First-principles data

Formula & Space group & System & Method & Remark & Result \\
\hline
Mg₄Au₂In & R3̄m, no. 166 & neutral vacant Mg site (10-fold site), 28-atom simulation cell & HSE06 hybrid DFT & - & near-Fermi-level density of states (DOS, window half-width ≈ 0.4 eV) 0.293 states/eV per atom \\
TaNb3N4O4 & C2 & - & OFR2 & - & CBM effective mass 0.38 m0 \\
HfTiMoNi & F4̄3m, no. 216 & - & DFT (PBEsol) & - & formation energy -0.25 eV/atom \\
LaAgCuGe₂(100) surface & I4̄m2, no. 119 & 4.3 Å thick & HSE06 hybrid DFT & doubtful & WF 3.81 eV \\